- Rh(cyclo[C(CHCH3)CHCHCHCH]) adsorbed on Rh(111) precovered with 4.0 N per nm², 1.01 nm² surface supercell: r2SCAN+rVV10//rev-vdW-DF2 (remark: the same calculation in rev-vdW-DF2 missed its lab check on clean surfaces; the slab's lower magnetic state isn't used; it binds differently on the clean surface) change in adsorption energy relative to the clean surface (positive = weaker binding) 0.27 eV
- Ru(CO)4 adsorbed on Ru(0001) precovered with 9.8 H per nm², 1.02 nm² cell: rev-vdW-DF2 (remark: this method missed its lab check on clean surfaces; it may split as it lands; an adsorbed state may be short-lived) change in adsorption energy relative to the clean surface (positive = weaker binding) 0.75 eV
- MoO2I(ads) on O-precovered Mo(110) with an O areal density of 6.2 × 10^14 cm⁻², 1.12 nm² surface supercell: rev-vdW-DF2 (remark: this method missed its lab check on clean surfaces; the layer rearranges into a higher form than its reference, and a lower one may exist; a bond is so stretched that an adsorbate may be little more than its pieces; an adsorbed state may be short-lived) change in adsorption energy relative to the clean surface (positive = weaker binding) 1.60 eV
- HCl(ads) on Cl-precovered Ir(111) with an Cl areal density of 7.8 × 10^14 cm⁻², 1.03 nm² surface supercell: r2SCAN+rVV10//rev-vdW-DF2 (remark: the same calculation in rev-vdW-DF2 missed its lab check on clean surfaces; the search may have missed a lower arrangement of the layer; it binds differently on the clean surface) change in adsorption energy relative to the clean surface (positive = weaker binding) 0.14 eV
- Cu(hfac)2 adsorbed on Al-terminated θ-CuAl2(001) precovered with 1.1 hfac per nm², 1.83 nm² cell, hfac: hexafluoroacetylacetonate: optB88-vdW//rev-vdW-DF2 (remark: the same calculation in rev-vdW-DF2 missed its lab check on clean surfaces; the surface itself rearranges; the layer rearranges into a higher form than its reference, and a lower one may exist; it may split as it lands) change in adsorption energy relative to the clean surface (positive = weaker binding) 0.24 eV
- HCl adsorbed on Co/Si-terminated CoSi(100) precovered with 16.2 Si per nm², 1.17 nm² cell: RPBE//rev-vdW-DF2 (remark: the same calculation in rev-vdW-DF2 missed its lab check on clean surfaces; the surface itself rearranges; the layer rearranges into a lower form than its reference; the layer is metastable; it binds differently on the clean surface) change in adsorption energy relative to the clean surface (positive = weaker binding) -0.40 eV